First-principles data

| formula | system | functional | remark | in vacuo electronic energy contribution to the free energy of activation at 25 °C [kJ/mol] | continuum solvation component of the Gibbs free energy barrier at 25 °C [kJ/mol] | ZPE part of the Gibbs barrier (25 °C) [kJ/mol] | thermal enthalpy contribution to ΔG‡ at 25 °C [kJ/mol] | −TΔS‡ at 25 °C [kJ/mol] |
|---|---|---|---|---|---|---|---|---|
| the aqueous cleavage of the Si-O bond of Si(OH)2F-OSiH3 (a cluster model of SiO2) by water (helped by NH3) | 3 further explicit waters, etchant at 1 mol/L, associative path | ωB97M-V/SMD//B3LYP-D4 | this method missed its lab check | -20.4 | -11.5 | 16.9 | -4.8 | 64.8 |